Calculated properties

crystalline IrPt deposited on HfO2, with 7 interfacial O atoms per nm² by DFT (r2SCAN) (remark: a learned potential made the glass; this method failed its lab check) → effective work function 6.263 eV
In3Cr deposited on HfO2 by DFT (r2SCAN) (remark: a learned potential made the glass; this method failed a lab check: effective work function on HfO₂) → effective work function 3.820 eV